Computed values

formula  system  method  remark  length of the new Si-S bond in the product [Å]
amorphous Si2N2O with 1.7 NH2, 3.4 OH and 3.4 NH per nm²  reaction NH2* + H2S → SH* + NH3 (surface group's replacement), cell area 1.18 nm²  r2SCAN+rVV10  its edge-sharing tetrahedra may be unusually reactive; one patch of a glass that a learned potential made  2.11